Simulation summary

crystal, space group, method, shear modulus μ [GPa], modulus of elasticity [GPa], lab value
mercury selenide (HgSe₂), "P3₁21, No. 152", DFT-r2SCAN, 10, 25, -
lutetium aluminum oxide (LuAlO₃), "P6₃cm, No. 185", DFT-r2SCAN, 102, 261, -
As1 Ga1 Se1 Si1, "R3m, No. 160", r²SCAN+D4, 22, 55, -
Nb3 Ni4 O24 Sb4 Ta1, "P2, No. 3", r²SCAN+U, 96, 249, -
CuPdO2, Pmmm, r²SCAN+U, 26, 73, -
B15 Be1 Cr1 Dy4 Mn3, "Pm, No. 6", DFT-r2SCAN, 192, 429, -
intermetallic KAu₈Ga₁₄, "P3̄m1, No. 164", r²SCAN+rVV10, 12, 33, -
intermetallic AcBi₂, "P2₁/c, No. 14", r²SCAN+rVV10, 26, 66, -
O3 Ra1 Si1, "Pnma, No. 62", DFT-r2SCAN, 26, 67, -
chalcopyrite MgGeAs₂, -, r²SCAN+rVV10, 29, 75, -
B2 Cs2 Hf1 O9 W1, "C222₁, No. 20", DFT-r2SCAN, 21, 53, -
lutetium tantalum niobium oxide (Lu₃TaNb₂O₁₂), "C2/c, No. 15", DFT-r2SCAN, 71, 186, -
zinc-blende BP, "F4̄3m, No. 216", r²SCAN+rVV10, 174, 390, "shear modulus 136 GPa, Young's modulus 324 GPa"
rubidium bismuth sulfide (RbBiS₂), "R3̄m, No. 166", DFT-r2SCAN, 24, 61, -
Ge2 La3 N11 Si2 Ti2, "Pba2, No. 32", DFT-r2SCAN, 65, 165, -
Lu5Mo2O12, C2, r²SCAN+U, 77, 202, -
TiB4, Immm, DFT-PBEsol, 197, 461, -
Bi4 Sb4 Se1 Sn1, "I4, No. 79", r²SCAN+rVV10, 15, 41, -
lithium magnesium aluminum phosphide (LiMgAlP₂), "I4̄, No. 82", DFT-r2SCAN, 45, 110, -
B4 Cr4 Si1, "Immm, No. 71", DFT-r2SCAN, 196, 474, -
Cr1 Mg1 N8 Sc3 Zr3, "P2/m, No. 10", DFT-r2SCAN, 164, 395, -
rhombohedral NiF₃, "R3̄c, No. 167", DFT-r2SCAN, 41, 101, -
ScMo₂C₂H, "Imm2, No. 44", DFT-r2SCAN, 104, 259, -
indium sulfide (InS), "P6₃/mmc, No. 194", r²SCAN+rVV10, 17, 44, -